Within r²SCAN, Al on the Ta site at the (10-11) twin boundary in WC-type TaN (substitutional at the most compressed Ta site, one solute per 0.90 nm²) (remark: not checked against measurements) is found to have a segregation energy from a substitutional site in bulk TaN (negative if bound) of -0.07 eV.